Computed values

Compound	Functional	Remark	Result
Fm-3m GeTe(100) on F-43m GaN(110)	r2SCAN+rVV10 with HSE06 band edges	-	band offset VBM(GeTe) − VBM(GaN) 2.18 eV; band offset CBM(GeTe) − CBM(GaN) -0.54 eV
cubic CuI (100) covered by chalcopyrite CuInTe₂ (001), lattice match 2	HSE06 hybrid DFT	not checked against measurements	band offset VBM(CuInTe₂) − VBM(CuI) 0.07 eV; band offset CBM(CuInTe₂) − CBM(CuI) -1.64 eV